Computed values

* Ti(SeO3)2 (Pa-3): r2SCAN+rVV10 computed bandgap 3.2 eV
* (S12)(CO2) (C2/m): BSE on r2SCAN O K-edge linear dichroism 9.31 Mb, Bethe-Salpeter exciton binding energy E_b of the first O 1s absorption peak 2.8 eV
* SrBeI4 (Pnna): r2SCAN+rVV10 heat of formation -1.3 eV per atom
* AlB2-type ScB2 (P6/mmm): PBEsol ρ(300 K) 8 μΩ cm [experiment: resistivity = 55 μΩ cm (293 K, approximate, read from a figure)]
* BaSrSiO3(CN2) (R3c): PBE0 electronic part of the relative permittivity (ε_el) 2.73, lowest zone-centre optical mode frequency 19 1/cm, wavenumber of the highest vibrational mode at the Brillouin zone center with TO–LO splitting 2203 1/cm
* ordered Cs0.5Li0.5BeI3 (P1): r2SCAN+rVV10 heat of formation -1.0 eV per atom
* Sc2Ni2GeTe (I-42d), (103) surface, no spin: r2SCAN (remark: may be polar) E_surf 1.5 J m⁻²
* PbHgO3 (P6_3/mmc): HSE06 with spin-orbit coupling HSE06+SOC band gap 0.06 eV, signed inversion gap at the HSE06 level (positive if normal, negative if inverted) 0.06 eV